Simulation summary

Compound & Space group & System & Functional & Result \\
\hline
Al2Sr3Ge2 & - & (010)-oriented film, around 7 angstroms thick, outermost aluminum swapped out for indium & HSE06 & work function Φ 3.21 eV \\
Zn2CaRb2Se2S2 & Cm, No. 8 & - & r2SCAN+D4 & calculated VBM–CBM gap 2.50 eV \\